DFT results

Calculations on neutral antisite Cd on the Zn sublattice (Cd(Zn)) (site 1 of 3) in Cd4HgZn3Se8 (space group Cm, no. 8) (32-atom cell, chemical potentials of the pure elements) with r2SCAN+SOC (remark: doubtful: it includes the strain energy of another functional's geometry) yield a formation energy of 0.15 eV.
Calculations on a free-standing 2D crystal of BiSbS2I2 (space group Pmn21, no. 31) (number of layers: 1) with HSE06@PBE (remark: doubtful: the k-points may have missed a band edge, or a crossing of bands) yield a calculated lowest direct band-gap energy E_dir of 2.440 eV.
With HSE, we obtain for a (11-20) slab of MoGeO2 (space group R-3m, no. 166) (5.6-Å-thick slab) a density of states within about 0.2 eV of the Fermi energy of 0.217 states/eV per atom.
With HSE, we obtain for In substituting for Al (In(Al)) in ZrNbAlC (space group P63mc, no. 186) (1 out of 8) a density of states within about 0.4 eV of the Fermi energy of 0.266 states/eV per atom.
Calculations on infinite-layer SrCuO2 with AM05 yield a density of states within about 0.4 eV of the Fermi energy of 0.265 states/eV per atom.
With GGA-PBEsol, we obtain for the (100) surface of ZrRhCuSi2 (space group I-4m2) (5.6 Å film) a calculated bandgap energy of 0.00 eV.
Calculations on BaSrZr2O6 (space group Imm2, no. 44) with vdW-DF-cx (remark: doubtful) yield a reciprocal of the direction-averaged inverse hole effective mass of 2.323 mₑ.
With r²SCAN, we obtain for a neutral Xe interstitial in CaLa3Se4 (space group Pm-3m) (32-atom cell) a maximum host-atom displacement of 2.256 Å.
Calculations on Ge substituting for Pt (Ge(Pt)) in Pt2CuAl (space group P4/mmm, no. 123) (1 out of 16) with BEEF-vdW (remark: doubtful: it includes the strain energy of another functional's geometry) yield a substitution energy E_sub of 1.94 eV.
Calculations on MgHgS2 (space group R-3m, no. 166) with GGA-PBEsol yield a reciprocal of the direction-averaged inverse hole effective mass of 0.965 mₑ, an elastic stiffness constant C11 of 54.40 GPa, an elastic stiffness constant C12 of 27.01 GPa, an elastic stiffness constant C13 of 33.40 GPa and an elastic stiffness constant C33 of 197.0 GPa.
Calculations on a (1 0 0) slab of ZrNi2Al5 (space group I4/mmm, no. 139) (6.0-Å-thick slab) with SG4 yield a calculated bandgap energy of 0.00 eV.
Calculations on a free-standing 2D crystal of ZrSe2 (space group R-3m, no. 166) (2-layer slab) with vdW-DF-cx (remark: doubtful) yield an electron band mass of 0.37 mₑ.
Calculations on Y2STeSe (space group Cm, no. 8) with HSE06+D3(BJ) (remark: doubtful: it includes the strain energy of another functional's geometry) yield an enthalpy of mixing ΔH_mix from the R3m end members Y2SSe2 and Y2STe2 of 16.63 meV per atom.
With r2SCAN+SOC, we obtain for Mg5PtZn4 (space group P4/mmm, no. 123) a density of states within about 0.4 eV of the Fermi energy of 0.281 states/eV per atom.
Calculations on Ta substituting for Ti (Ta(Ti)) in Ti2Al5 (space group I4/mmm, no. 139) (1 out of 10) with TPSS yield a density of states within about 0.4 eV of the Fermi energy of 0.680 states/eV per atom.
With PBEsol+SOC, we obtain for a (1 0 0) slab of Co2Pd2Ni5 (space group C2/m, no. 12) (5.1-Å-thick slab) a magnetization M of 0.92 Bohr magnetons per atom.